Simulation summary

Formula, Space group, Method, Remark, Result
TiV₄WB₂, Amm2, DFT-r2SCAN, the magnetic order is undecided, magnetization M 0.00 Bohr magnetons per atom
cubic MgO(100)/cubic Ca₄Al₆O₁₃(100), -, r²SCAN+rVV10, -, separation work 0.746 J/m2; shortest film–substrate distance 1.84 Å; interfacial dipole energy 0.676 eV
P-3m1 PdTe2(0001) on Pm-3m LaPb3(111), -, r²SCAN+rVV10, -, separation work 1.07 J/m2; shortest film–substrate distance 3.11 Å; contact potential across the interface 1.18 eV
B1 scandium arsenide, -, r²SCAN+rVV10, -, incompressibility 94 GPa